Calculated properties

Compound  Symmetry  System  Method  Mean atomic volume [Å3/atom]
orthorhombic MnAl6  -  -  PBEsol  15.1
Cs3Na3P2  P3m1  -  SG4  38.4
InAl7N2P6  Pmm2  +2.4% axial strain in the [010] direction  r2SCAN  18.2
Ag9Cu  P4/m  -  PET-OMAD-S (machine-learned potential)  16.1